According to HSEsol, Ag5Al7 (Pm) has a density of states within about 0.4 eV of the Fermi energy of 0.272 states/eV per atom.
At the DFT (r2SCAN) level, CoCu2 (I4/mmm) shows a density of states within about 0.4 eV of the Fermi energy of 0.664 states/eV per atom, a spin polarization around the Fermi energy of -58.33 % and a maximum atom-resolved spin moment of 1.894 μ_B.
At the rVV10 level, a neutral Se-on-Ta antisite in TaNb2WSe8 (Pmm2) (48-atom cell) shows a density of states within about 0.4 eV of the Fermi energy of 0.537 states/eV per atom.
According to r2SCAN+SOC, Li_Ga (9-fold site) in Nb5Ga4 (P6_3/mcm) (1 in 16) has a density of states within about 0.4 eV of the Fermi energy of 0.490 states/eV per atom.
At the DFT (PBEsol) level, Sb_Cr in Cr2Ir (Fd-3m) (1 in 16) shows a density of states within about 0.4 eV of the Fermi energy of 0.891 states/eV per atom.
At the DFT (PBEsol) level, Ni3Au2CuSn2 (Pm) shows a density of states within about 0.4 eV of the Fermi energy of 0.564 states/eV per atom.
According to DFT (r2SCAN), Hf_Fe[0] in Hf2MoFe3 (R-3m) (24-atom cell) (remark: not the ground state) has a density of states within about 0.4 eV of the Fermi energy of 0.705 states/eV per atom, a spin polarization around the Fermi energy of 20.33 %, a net spin magnetisation per cell of 18.84 μ_B and a maximum atom-resolved spin moment of 2.447 μ_B.
At the DFT (PBEsol) level, Hf2CSn (R-3m) shows a density of states within about 0.4 eV of the Fermi energy of 0.454 states/eV per atom.